{"formula": "YNiBeB", "sg": "P212121", "xc": "r2SCAN meta-GGA", "volume per atom [Å³/atom]": 12.6}
{"formula": "Pt₄Ge₃SiTe₄", "sg": "R3", "case": "temperature: 300, bands: hse06, carriers: holes, doping: 19", "xc": "phonons at Γ and the response to a field (r²SCAN+rVV10)", "static relative permittivity supplied to AMSET": 30.6, "effective polar optical phonon energy [meV]": 26}
{"formula": "sulvanite-type Cu₃TaTe₄", "xc": "r²SCAN+rVV10", "total magnetic moment per atom [μB/atom]": 0.00}
{"formula": "AlTi₂O₄", "sg": "Fd3̄m", "xc": "DFT (PBEsol)", "bulk modulus B [GPa]": 222}
{"formula": "Rb₂NaTlZn₆O₈", "sg": "P2₁", "case": "temperature: 300", "xc": "Boltzmann equation in PET-MAD, on a structure that the potential relaxed and DFT didn't", "MLIP-BTE ⟨κ_lat⟩ at room temperature [W m-1 K-1]": 1.04, "lattice thermal conductivity along the most conductive direction at room temperature from the Boltzmann transport equation with a machine-learned potential [W m-1 K-1]": 1.29, "κ_L along the lowest-κ direction at room temperature (MLIP, BTE) [W m-1 K-1]": 0.81, "ratio of maximum to minimum directional lattice thermal conductivity at room temperature from the Boltzmann transport equation with a machine learning interatomic potential": 1.59, "direction-averaged LTC in the isotopically pure limit at room temperature (MLP-based phonon BTE) [W m-1 K-1]": 1.05, "phonon ⟨Γ/ω⟩ at room temperature (MLIP, BTE) [%]": 3.81}
{"formula": "RuCu₂Al₄", "sg": "R3̄m", "xc": "DFT (PBEsol)", "total magnetic moment per atom [μB/atom]": 0.00}
{"formula": "Pt₃O₄", "sg": "Pm3̄n", "xc": "r²SCAN, intrinsic part, bands filled at 300 K", "r2SCAN spin Hall conductivity with spin polarization parallel to the spin current [ħ/e S/cm]": 0, "spin Hall conductivity σ_SH from the r2SCAN meta-GGA [ħ/e S/cm]": 226}
{"formula": "Sr₂HfZrSe₂S₄", "sg": "P2₁/m", "xc": "r²SCANh", "theoretical energy gap [eV]": 1.24}
{"formula": "MoO2", "sg": "I4/m", "experimental value": "MoO2 (P21/c): density = 6.47 g/cm³ (given as specific gravity)", "xc": "r²SCAN+U", "ρ_calc [g cm⁻³]": 5.03, "energy relative to competing phases [meV per atom]": 256}
{"formula": "Sr₆Sn₂N", "sg": "Fm3̄m", "xc": "r2SCAN meta-GGA", "E_f [eV per atom]": -0.76}
{"formula": "OsSi₂S₂", "sg": "P2₁/c", "xc": "G0W0 with spin-orbit coupling", "theoretical energy gap [eV]": 1.18}
{"formula": "BS", "sg": "C2/m", "case": "temperature: 300", "xc": "Boltzmann equation in the hybrid HSE06+D3", "HSE06-BTE ⟨κ_l⟩ at room temperature [W m-1 K-1]": 132.42, "lattice thermal conductivity along the least conductive direction at room temperature (BTE, HSE06) [W m-1 K-1]": 7.85, "HSE06 Boltzmann-transport lattice thermal conductivity anisotropy (highest/lowest direction) at room temperature": 33.48, "mode-averaged relative phonon linewidth ⟨Γ/ω⟩ (HSE06 + BTE, 300 K) [%]": 0.26, "relative weight of the Wigner coherence term in κ_lat at room temperature (BTE with the HSE06 hybrid functional) [%]": 0.08}
{"formula": "Cs₂LiTaO₄", "sg": "Pca2₁", "xc": "PBE0", "theoretical minimum direct energy gap [eV]": 6.57, "ρ_calc [g cm⁻³]": 5.44, "energy relative to competing phases [meV per atom]": 39}
{"formula": "Mg₂HgCdS₄ (010)", "sg": "Pmn2₁", "xc": "r2SCAN meta-GGA", "γ_surf [J m-2]": 0.36}
{"formula": "GeSiO4", "sg": "Cmmm", "xc": "r²SCAN+rVV10", "volume per atom [Å³/atom]": 8.5}
{"formula": "Co₄Fe₈Te₃Se₉ (001)", "sg": "Pm", "xc": "r2SCAN meta-GGA", "γ_surf [J m-2]": 0.05}